DFT results

CaPt2AlSi in P4/nmm, (100) surface, 12.4 Å film
functional: DFT (r2SCAN)
calculated band gap: 0.00 eV

Ti₂ZnGe₃(010) in No. 38, 7.3-Å-thick slab
functional: hybrid DFT (HSE06)
calculated band gap: 0.00 eV